ScInSi2O7 [C2] / PBEsol / cell parameter a: 6.567 Å / unit-cell parameter b: 8.570 Å / cell parameter along the c axis: 4.711 Å / mass density: 4.212 g/cm3 / mean nearest-neighbor separation: 1.718 Å / β angle of the conventional unit cell: 102.7 °
rock-salt ScS [Fm-3m] / PBE / cell parameter a: 5.217 Å / mass density: 3.603 g/cm3 / mean nearest-neighbor separation: 2.608 Å / mean nearest-neighbour (NN) distance of scandium for a coordination number of 6: 2.608 Å; vs experimental value: a = 5.192 Å (NaCl type), density = 3.66 g/cm³ (x-ray)
W3Mo2C2P3 [P3m1], Ta substituting for Mo (site 2 of 2), 16.7% Ta / r2SCAN / cell parameter a: 3.092 Å / cell parameter along the c axis: 15.51 Å / mean dopant–neighbour distance over the 6 closest atoms: 2.374 Å / per-atom volume change ΔV/V0: 0.617 %
Hf2SSeTe2 [P3m1], Nb_Hf (site 2 of 4), 1-in-12 replacement / PBE+D3(BJ) / cell parameter a: 3.739 Å / cell parameter along the c axis: 25.19 Å / mean dopant–neighbour distance over the 6 closest atoms: 2.819 Å / per-atom volume change ΔV/V0: -1.171 %